At the rev-vdW-DF2 level, MoO(HCl)(NH2)* → MoO(NH2)* + HCl* on the Mo/N-terminated β-Mo2N(001) surface (remark: this method puts whole depositions too far uphill) shows a reaction energy E_rxn, non-interacting separate adsorbates of -0.84 eV.